First-principles data

| Crystal | Space group | Case | Theory | Remark | Result | experiment |
|---|---|---|---|---|---|---|
| Cd3HgSeTe3 | P3m1, trigonal | As-for-Te substitution (next to 4 Cd), 1 in 12 | PET-MAD-S 1.6 (machine-learned potential) | - | ΔE_sub 1.27 eV | - |
| Hf3Zn2 | P4/mmm, tetragonal | (1 0 1)-oriented surface, 6.3 Å film | DFT-HSE06 | - | theoretical energy band gap 0.00 eV | - |
| Zr3Mn2Zn | P4/mmm, tetragonal | - | DFT-PBEsol | - | lattice constant a 3.182 Å; cell length c 9.708 Å; crystallographic density Dx 7.586 g cm⁻³; average nearest-neighbor distance 2.729 Å; closest atom–atom distance 2.685 Å | - |
| Pd2SnSe3 | P-3, trigonal | - | DFT-r2SCAN | - | lattice constant a 7.588 Å; cell length c 5.111 Å | - |
| B3 beryllium selenide | - | - | vdW-DF3-opt1 | - | theoretical widest band gap in the vicinity of the Fermi level 2.694 eV; theoretical HOMO-LUMO gap 2.694 eV | band gap 4.3 eV (adamantine, 300 K) |
| calcium ruthenium trioxide | P6_322, hexagonal | - | DFT-PBEsol | - | D(E) averaged from about 0.4 eV below to about 0.4 eV above EF 0.568 states/eV per atom; GH 54.72 GPa; Hill-averaged Young's modulus 142.1 GPa; elastic constant C11 153.8 GPa; elastic constant C12 83.85 GPa; elastic constant C13 64.81 GPa | - |
| disodium peroxide | Immm, orthorhombic | (0 1 0)-oriented surface, 9.7 Å film | HISS | - | theoretical energy band gap 3.86 eV | - |
| HfZr2NbZn8 | Cm, monoclinic | neutral Zn-on-Zr antisite (next to 1 Hf, 12 Zn and 3 Zr), 36-atom cell | DFT-HSE06 | - | D(E) averaged from about 0.4 eV below to about 0.4 eV above EF 0.590 states/eV per atom | - |
| La2NiTiO6 | R-3, rhombohedral | (11-20)-oriented surface, 5.6 Å film | DFT-HSE06 | not the ground state | VBM depth below vacuum 5.90 eV | - |
| AgCuAsO4 | I-4, tetragonal | Pb-for-Ag substitution, 1 in 4 | DFT-HSE06 | doubtful: it relaxed to a cell whose proportions differ from the given one's by over 8% | theoretical widest band gap in the vicinity of the Fermi level 1.973 eV; theoretical HOMO-LUMO gap 0.045 eV; net spin magnetisation per cell 3 μB; maximum site-projected spin moment 0.784 μB | - |
| HZn2BO4 | P2_1, monoclinic | Fe-for-Zn substitution (site 2 of 2), 1 in 8 | DFT-r2SCAN | - | ΔE_sub 1.02 eV | - |
| V2Mo13 | P-1, triclinic | - | PET-OMAD-S (machine-learned potential) | - | GH 88.74 GPa; Hill-averaged Young's modulus 238.0 GPa; ν_VRH 0.341; polycrystalline longitudinal sound velocity 6.076 km s⁻¹; polycrystalline shear wave velocity 2.986 km s⁻¹; Debye temperature from elastic constants 404.7 K | - |